- ferroelectric orthorhombic (Pca2_1) Hf0.25Zr0.75O2 with 3.12% uncompensated oxygen vacancies (per O site), unstressed, disorder represented by a single Zr24Hf8O62 quasirandom cell: r2SCAN+rVV10 (remark: not checked against measurements) polycrystalline bulk modulus in the Hill approximation 206 GPa, isotropic aggregate shear modulus, (GV + GR)/2 109 GPa
- polar orthorhombic (Pca21) Hf0.5Zr0.5O2 with Cr on 12.5% of the cation sites and compensating vacancies on 3.12% of the O sites, stress-free, one quasi-random Hf14Zr14Cr4O62 cell: LDA (remark: not checked against measurements) polycrystalline bulk modulus in the Hill approximation 208 GPa, isotropic aggregate shear modulus, (GV + GR)/2 97 GPa
- polar orthorhombic (Pca21) Hf0.5Zr0.5O2 with Gd on 6.25% of the cation sites, Ga on 6.25% of the cation sites and compensating vacancies on 3.12% of the O sites, stress-free, one quasi-random Hf14Zr14Gd2Ga2O62 cell: r2SCAN+rVV10 (remark: not checked against measurements) polycrystalline bulk modulus in the Hill approximation 210 GPa, isotropic aggregate shear modulus, (GV + GR)/2 95 GPa
- polar orthorhombic (Pca21) Hf0.25Zr0.75O2 with Ce on 3.12% of the cation sites, stress-free, one quasi-random Zr24Hf7CeO64 cell: PBEsol (remark: not checked against measurements) polycrystalline bulk modulus in the Hill approximation 209 GPa, isotropic aggregate shear modulus, (GV + GR)/2 104 GPa